α-quartz SiO2(0001) with 9.7 geminal silanols per nm², then modified (added HCl: 4.2 per nm²), recoil ejection of Cl from the surface, kick along the outward normal to the Cl atom, which has no covalent bonds to the surface and lies 1.03 Å below the highest atom, 1.44 nm² cell at 0 K, one trajectory after a recoil of 2.07 eV, the departing fragment being the kicked atoms with any ligands that hung on them, less any that have broken away / r2SCAN molecular dynamics (remark: may be off, as the trajectory didn't conserve energy well) / μ of the departing fragment within its integration spheres at 16.3 fs: 0.00 μ_B / μ of the departing fragment within its integration spheres at 32.8 fs: 0.00 μ_B / μ of the departing fragment within its integration spheres at 52.3 fs: 0.00 μ_B / μ of the departing fragment within its integration spheres at 73.3 fs: 0.00 μ_B / μ of the departing fragment within its integration spheres at 98.8 fs: 0.00 μ_B / μ of the departing fragment within its integration spheres at 125.8 fs: 0.00 μ_B
amorphous HfO2 with 6.7 OH per nm², then modified (added HF: 1.7 per nm²), recoil ejection of HfF(OH) from the surface, outward normal recoil of the entire HfF(OH) group, E = 10.69 eV (4 Hf-O bonds to the substrate, Hf depth 2.06 Å from the topmost atom), 1.19 nm² lateral cell, 0 K, 1 trajectory, ejected fragment = kicked atoms + ligands carried along − any that split off / r2SCAN molecular dynamics (remark: may be off, as the trajectory didn't conserve energy well; a learned potential made the glass) / μ of the departing fragment within its integration spheres at 17.8 fs: 0.00 μ_B / μ of the departing fragment within its integration spheres at 37.3 fs: 0.00 μ_B / μ of the departing fragment within its integration spheres at 64.3 fs: 0.00 μ_B / μ of the departing fragment within its integration spheres at 106.3 fs: 0.00 μ_B / μ of the departing fragment within its integration spheres at 155.8 fs: 0.00 μ_B / μ of the departing fragment within its integration spheres at 210.41 fs: 0.00 μ_B
initially clean Cu(110) with 8.4 Cl atoms added per nm², recoil ejection of Cu from the surface, kick along the outward normal to the Cu atom, which has 7 Cu-Cu and 2 Cu-Cl bonds to the surface and lies 1.82 Å below the highest atom, 0.72 nm² cell at 0 K, one trajectory after a recoil of 6.24 eV, the departing fragment being the kicked atoms with any ligands that hung on them, less any that have broken away / r2SCAN molecular dynamics / μ of the departing fragment within its integration spheres at 13.57 fs: 0.00 μ_B / μ of the departing fragment within its integration spheres at 24.92 fs: 0.00 μ_B / μ of the departing fragment within its integration spheres at 39.51 fs: 0.00 μ_B / μ of the departing fragment within its integration spheres at 52.2 fs: 0.00 μ_B / μ of the departing fragment within its integration spheres at 68.5 fs: 0.00 μ_B / μ of the departing fragment within its integration spheres at 86.95 fs: 0.00 μ_B